Simulation summary

According to r²SCAN, a Zn atom (bonded to 4 O; 3.54 Å from the defect) at an O vacancy holding one H (charge +1; as H on metal; the missing O was bonded to 1 Ga and 3 Zn; nearest metals Zn at 1.5 Å, Zn at 2.1 Å, Zn at 2.1 Å, Ga at 2.4 Å and Zn at 3.4 Å) in amorphous Ga-Zn-O with Ga:Zn = 1:5 (remark: such values missed their lab check; a learned potential made the glass) has a ⁶⁷Zn C_Q of 20.3 MHz and an asymmetry ηQ of the quadrupole coupling tensor of 0.13. At the LAK ΔSCF on r2SCAN geometries level, an O atom (neighbours Ga at 1.82 Å (which has 4 O), Ga at 1.83 Å (4 O), In at 2.20 Å (6 O)) in amorphous In-Ga-Zn-O (In:Ga:Zn = 4:2:3) (quenched structure 3, no defects) (remark: not checked against measurements; a learned potential made the glass) shows an O 1s core-level binding energy shift relative to the O average in the defect-free film of -0.21 eV. At the r²SCAN level, zinc-site aluminum (Al_Zn) in Zn2SnO4 (P4122) (substitutional site 4a, coordination number 6 with O ligands, mean bond length at the site 2.13 Å) shows a QTAIM charge of the Al atom with the defect in the +1 charge state of 2.59 e. According to ωB97M-V//ωB97X-D3(BJ), gaseous SiF3(dmp) (name: (3-dimethylaminopropyl)trifluorosilane) has an energy change on relaxation and rearrangement of the cation after vertical ionization of -1.90 eV. According to GGA-PBEsol, wurtzite GaN co-doped with Zn (25% of cation sites) and Nb (12.5% of cation sites) (zero external stress, random alloy modelled by one Ga30Zn12Nb6N48 SQS) (remark: not checked against measurements) has a unit-cell parameter a of 3.234 Å and a c lattice parameter of 5.222 Å. According to r2SCAN-D4/SMD//B3LYP-D4, Si-Si bond cleavage in SiF3-SiH3 (a cluster model of silicon) by OH⁻ in aqueous solution (3 additional explicit water molecules, 1 M etchant, associative mechanism) (remark: this method missed its lab check) has a Gibbs free energy of activation ΔG‡ at 25 °C for the greatest climb from the reactants or any previously reached minimum of 68.3 kJ mol⁻¹ and a log10 of the Eyring rate constant per bond (s⁻¹) at 25 °C and 1 M etchant of 0.8. At the PBE0-D3(BJ)//ωB97X-D3(BJ) level, cleavage of the Si(OH)3–Cl bond in gas-phase SiCl(OH)3 (remark: not checked against measurements) shows a BDE at 0 K of 4.96 eV. At the r2SCAN+rVV10 level, MnP-type IrSi (Pnma) (remark: has imaginary modes) shows a relaxed volume difference with respect to the rev-vdW-DF2 value of -2.2 %. According to CCSD(T)//PBE0-D3(BJ), the gas-phase reaction Ti(nPr)4 → TiH(nPr)3 + propene (remark: not checked against measurements) has a reaction enthalpy ΔHr at T = 298 K of 122.2 kJ mol⁻¹. At the r2SCAN+rVV10 level, the 180° domain wall on (21-30) in wurtzite GaN (an IDB* with a kink every 2½ cells, whose step moves those kinks, at -2% biaxial strain across the polar axis) (remark: not checked against measurements) shows a domain-wall energy of 438.9 mJ/m², a ΔE‡ for a one-step displacement of the whole domain wall, per wall area of 247.4 mJ/m², an Ec for barrierless motion of the whole domain wall (0 K) of 29 MV/cm and a polarization change across the domain wall of 285.3 μC cm⁻². According to r²SCAN, H at the symmetric (10-11)[1-210] tilt GB in Ru (hcp) (interstitial solute, areal density 7.6 nm⁻²) has a d_min(H-Ru) of 1.92 Å, a hydrogen solute charge by Bader partitioning of -0.23 e and an increase in normal expansion over the pure, solute-free grain boundary of 0.09 Å. According to r²SCAN, Pd-doped Σ9 (114)[1-10] symmetric tilt grain boundary in bcc Mo (0.84 nm² per solute atom) (remark: not checked against measurements) has a solute segregation energy at the fracture surface, lowest-energy site of both surfaces, relative to a substitutional site in bulk Mo (negative means attraction to the surface) of -1.98 eV.